Simulation summary

## clinopyroxene zinc metasilicate, Zn<sub>i</sub> center
r2SCAN with HSE06 band edges results
remark: further charges may be stable
transition level above valence band (+2/0): 4.49 eV
transition level below conduction band (+2/0): 1.06 eV

## Sr<sub>2</sub>CN<sub>2</sub>Cl<sub>2</sub> (space group C2/m, No. 12), O<sub>Cl</sub> center
r2SCAN with HSE06 band edges results
transition level above valence band (+1/0): 0.40 eV
transition level below conduction band (+1/0): 5.06 eV
transition level above valence band (0/-1): 1.27 eV
transition level below conduction band (0/-1): 4.20 eV

## beta-yttrium(III) fluoride, Li<sub>i</sub> center
HSE06 results
remark: further charges may be stable
transition level above valence band (+1/0): 9.17 eV
transition level below conduction band (+1/0): 1.07 eV

## CaB4O7 (space group Pmn21), C on O's site, site 4b at 0.23 0.86 0.66
HSE06 results
remark: further charges may be stable
transition level above valence band (0/-1): 3.02 eV
transition level below conduction band (0/-1): 5.57 eV
transition level above valence band (-1/-2): 5.09 eV
transition level below conduction band (-1/-2): 3.49 eV

## 4H-carborundum, nearest-neighbor Si<sub>C</sub>–Ga<sub>Si</sub> pair
r²SCAN results
remark: Ga_Si–Si_C(+5) can rearrange into a lower defect; Ga_Si–Si_C(+5) may not be converged; Ga_Si–Si_C(+1) can rearrange into a lower defect; Ga_Si–Si_C can rearrange into a lower defect
transition level above valence band (+5/+1): -0.41 eV

## delafossite copper aluminum dioxide (space group R-3m, No. 166), Mn<sub>Cu</sub> center
DD-RSH-CAM results
transition level above valence band (+1/0): 2.77 eV
transition level below conduction band (+1/0): 1.56 eV

## Ba2InTaO6 (space group Fm-3m), Ta on In's site
DD-RSH-CAM results
remark: further charges may be stable
transition level above valence band (-1/-3): 6.37 eV
transition level below conduction band (-1/-3): 0.78 eV
transition level above valence band (-3/-4): 6.75 eV
transition level below conduction band (-3/-4): 0.40 eV

## CdBeSi<sub>2</sub>P<sub>4</sub> (space group I-4, No. 82), Al<sub>Be</sub> center
DD-RSH-CAM results
transition level above valence band (+1/0): 2.05 eV
transition level below conduction band (+1/0): 0.04 eV